First-principles data

[ωB97M-V/SMD//B3LYP-D4] the first transition state in the aqueous cleavage of the Si-O bond of C6H18O3Si3 (SMILES C[Si]1(C)O[Si](C)(C)[O:2][Si:1](C)(C)O1, between its mapped atoms) by OH⁻, 3 further explicit waters, etchant at 1 mol/L, associative path; at this point: Si-O forms: Si–O(leaving group) Wiberg bond index = 0.71, IAO charge on the central Si atom = 1.67 e, partial charge on the leaving oxygen from intrinsic atomic orbital analysis = -0.99 e, WBI(Si–O, forming) = 0.18
[HSE06 ΔSCF on r²SCAN geometries] non-crystalline In–Ga–Zn oxide with [In]:[Ga]:[Zn] = 2:2:1, In atom (with a share of the trapped electrons; neighbours O at 2.15, 2.19, 2.20 and 2.20 Å; nearest metal Ga at 2.57 Å; 2.91 Å from the defect) at interstitial H (charge -1; as a hydroxyl; nearest metals Ga at 2.3 Å, In at 2.7 Å, Ga at 2.9 Å, In at 2.9 Å and Ga at 2.9 Å) (remark: not checked against measurements; a learned potential made the glass; metals trap two of the electrons, and in HSE06 such forms are almost never as stable as charge +1; without the cell's charged background, about 0.2 eV higher per unit of positive charge): core-electron binding energy shift ΔCEBE of In 3d from the In mean in the defect-free film = -0.41 eV
[r²SCAN+rVV10] a-SiO2 with a surface OH coverage of 4.1 per nm², reaction O-H* + SiH4 → O-SiH3* + H2, 1.45 nm² supercell (remark: one patch of a glass that a learned potential made; the slab has a lower form): atoms-in-molecules (AIM) charge of the reacting Si atom at the transition state = 2.89 e
[r²SCAN-D4//PBE0-D3(BJ)] gas-phase reaction Rh(acac)(chd) + H2 → RhH(chd) + Hacac, acac: acetylacetonato, chd: 1,3-cyclohexadiene (remark: not checked against measurements): heat of reaction at 298 K (ΔH, negative if exothermic) = 182.1 kJ mol⁻¹
[ωB97M-V//ωB97X-D3(BJ)] gas-phase dissociative ionization e⁻ + Hf(NMe2)(OH)2 → Hf(NMe2)(OH)⁺ + OH + 2 e⁻ (remark: not checked against measurements): thermodynamic threshold (T = 0 K) = 11.58 eV
[PBEsol on r²SCAN+rVV10 geometries] perovskite-phase PbTiO3, stress-free P4mm crystal, a ≤ b ≤ c along the pseudocubic cell edges (remark: this method missed its lab check; functionals give different forms of the perovskite cell): ion-clamped dielectric constant in the a direction = 7.26, high-frequency dielectric constant along b = 7.26, electronic (ion-clamped) permittivity along c = 6.70
[PBEsol (partly with r²SCAN force constants) + T-matrix and Boltzmann transport] 4H-SiC (space group P63mc), Ni on C's site, 4H polytype, quasi-cubic (k) C site, neutral, averaged over directions (remark: the same calculation in r2SCAN missed its lab check; rough, as it's largely extrapolated to long waves; from a small supercell, whose images affect the defect strongly): 300 K lattice thermal conductivity at a defect density of 1E21 cm-3 = 35.4 W/(m·K)
[LAK on r²SCAN geometries] a-InZnO (In:Zn = 1:1), Zn atom (neighbours O at 1.91, 1.97, 2.07 and 2.08 Å; nearest metal Zn at 2.89 Å; 2.45 Å from the defect) at interstitial H (charge +1; as a hydroxyl; nearest metals Zn at 2.5 Å, Zn at 2.6 Å, Zn at 2.6 Å, Zn at 2.7 Å and Zn at 2.7 Å) (remark: such values missed their lab check; a learned potential made the glass; the structure isn't a minimum in HSE06; includes a lasting rearrangement of the glass): ⁶⁷Zn quadrupolar coupling constant C_Q = 20.5 MHz, quadrupole asymmetry parameter η = 0.47
[rev-vdW-DF2] elementary step CH2NH* + * → CH2* + NH* on W(110) (remark: this method missed its lab check): intrinsic activation energy of the surface step, from the adsorbed reactant = 0.68 eV, ETS − E(gas-phase reactant) = -2.14 eV
[DFT (r2SCAN)] zinc-blende GaAs, Si_Ga-H_i pair, charge 0, C3v symmetry, local vibrational mode: the 3rd highest of 3, 2-fold degenerate: harmonic frequency = 397 cm⁻¹, ω_harm (64-site cell, 1 k-point) = 394 cm⁻¹, wavenumber ν̃ in the harmonic approximation (Si-30 replacing Si-28 on the defect's Si site) = 387 cm⁻¹
[HSE06 on r²SCAN+rVV10 geometries] Al0.67Sc0.33N in the wurtzite structure with 2.08% of its cations and 2.08% of its nitrogen atoms removed to form compensating vacancies, no applied stress, one quasirandom Al31Sc16N47 supercell, single-domain homogeneous reversal by way of the h-BN-type structure: calculated energy band gap (at the transition state) = 2.08 eV
[hybrid DFT (HSE06)] O vacancy in the vicinity of the a-SiO2/a-ZrO2 interface, at a depth of 3.1 Å in amorphous SiO2 from interface 1, 2-fold coordinated by Si (remark: one site in one model): net magnetic moment (spin only) in charge state +2 = 0.00 Bohr magnetons, shortest Si-Si distance across the vacancy in charge state +2 = 4.22 Å
[DFT (r2SCAN)] WSi2 (space group I4/mmm), vacancy-mediated migration of Ru, on the W sublattice, in a pair with one W vacancy (remark: not checked against measurements; may not be converged with the cell's size): solute–vacancy binding energy (positive = attractive) = 0.19 eV
[DFT-PBEsol] B-doped wurtzite Ga0.75Sc0.25N with B on 16.7% of cation sites, zero pressure, one Ga28Sc12B8N48 SQS (remark: not checked against measurements): longitudinal acoustic velocity along c (open circuit) = 7.37 km s⁻¹
[PBE0-D3(BJ)] gas-phase reaction GaCl2(NEtMe) → GaHCl2 + MeN=CHMe (remark: not checked against measurements): heat of reaction at 298 K (ΔH, negative if exothermic) = 117.3 kJ mol⁻¹, entropy of reaction, ΔS_rxn (T = 298 K, P = 1 bar) = 164 J/(mol K)
[PBEsol on rescaled r²SCAN geometries] AlNi (space group Pm-3m), isolated 0.72 nm thick (100) slab, 5 atomic planes, Al termination on each side, ordered O adsorption on the top surface at 6.1 atoms nm⁻²: DOS(EF) normalised by the number of atoms in the conductor = 0.591 states/(eV atom)